Computed values

compound & symmetry & system & functional & remark & result \\
\hline
ordered GaAs0.2Sb0.8 & Imm2 & -0.75% uniaxial strain along [100] & PBE & - & longest Sb bond length in the first coordination shell 2.694 Å; mean transverse strain ε_trans 0.169 % \\
Na4SSe & P4/mmm & +2% biaxial strain in the (001) plane & r2SCAN+D3(BJ) & without LO-TO splitting & maximum zone-center phonon frequency (no LO-TO splitting) 247 cm^-1 \\
ordered YSc0.5In0.5N2 & P2/m & -1.6% biaxial strain in the (001) plane & LDA & - & directionally averaged hole effective mass (harmonic mean) 0.418 m_0; strain energy per atom 8.665 meV/atom; mean in-plane stress (negative in compression) -6.930 GPa \\
SnSi7C8 & R3m & +2% biaxial strain in the (0001) plane & PET-OMAD-S (machine-learned potential) & - & strain energy per atom 13.64 meV/atom; mean in-plane stress (negative in compression) 9.448 GPa \\